We ran MACE-MPA-0 (machine-learned potential) on the (010) surface of BaNCSCl in P21/m, No. 11 (9.1 Å film) and found that its surface energy is 0.30 J/m².